First-principles data

We ran PBEsol on HSE06 geometries on Ga on Hf's site next to W on Hf's site in HfZrO4 (Pc) (polar orthorhombic phase, Hf and Zr in alternate (001) planes, charge -2, spin 3/2, about C1 symmetry, nucleus: W with 6 O at 2.05 to 2.20 Å, part of the defect and with the most spin) (remark: transition-metal guests' couplings missed their lab check; the orbital term is left out, and may be large; the isotropic part lacks core polarization) and found that its dipolar hyperfine constant T(¹⁸³W) (A∥ = A_iso + 2T) is -3.28 MHz. When the W_Hf–C_O center in monoclinic hafnia (P2₁/c, monoclinic) (charge +1, spin 1/2, on the O site with 4 Hf at a mean 2.20 Å, about C1 symmetry, nucleus: W with 6 O at 1.89 to 2.25 Å and 1 C at 1.91 Å, part of the defect, 1.91 Å from the atom with the most spin) is calculated with HSE (remark: transition-metal guests' couplings missed their lab check; this charge is never the stable one; the isotropic part lacks core polarization; in a test radical the isotropic part was over 25% off the all-electron value), the dipolar hyperfine constant T(¹⁸³W) (A∥ = A_iso + 2T) is 3.41 MHz.